compound  case  method  remark  result
non-crystalline HfO₂ with 6.7 surface OH groups per square nanometer  reaction C2H5S* + H2O → EtSH + OH* at a full inhibitor layer of ethanethiol (bound by EtSH + OH* → C2H5S* + H2O; 3.3 per nm²), simulation cell cross-section 1.19 nm²  r²SCAN+rVV10  one patch of a glass that a learned potential made; the reference surface relaxed to a lower form; the saddle may be that of another motion  Bader charge of the reacting S atom at the transition state -0.61 e; Bader charge of the reacting O atom at the transition state -1.29 e; Bader charge of the reacting H atom at the transition state 0.55 e
clean Mo(110)  reaction [C6H13S]* + MoCl5 → Cl* + [C6H13S]MoCl4* at a full inhibitor layer of hexanethiol (bound by HexSH → C6H13S* + ½ H2; 5.9 per nm²), less one molecule per cell,, simulation cell cross-section 1.54 nm²  r²SCAN+rVV10  the reference layer relaxed to a lower form  Bader charge of the reacting S atom at the transition state -0.62 e; Bader charge of the reacting Cl atom at the transition state -0.63 e